DFT-PBEsol gives TiAu5 in Cmmm a formation energy of -0.19 eV per atom.
SOGGA gives AgHg$_{2}$Ga in R3m a formation energy of 0.02 eV per atom.
DFT-r2SCAN predicts that ordered CaZr$_{0.5}$Ti$_{0.5}$N$_{2}$ in P4mm has a formation energy of -1.59 eV per atom.
DFT (LDA) predicts that In4NP2As in P3m1 has a formation energy of -0.06 eV per atom.
DFT-PBEsol predicts that Na2AcYTe2S2 in P2/m has a formation energy of -1.51 eV per atom.
DFT-HSE06 predicts that TiNbGe$_{2}$As$_{2}$ in P4mm has a formation energy of -0.60 eV per atom.
DFT-r2SCAN gives MgSnS3 in Pnma a formation energy of -0.82 eV per atom.
DFT (LDA) gives CaIrCuSi$_{2}$ in I$\bar{4}$m2 a formation energy of -0.67 eV per atom.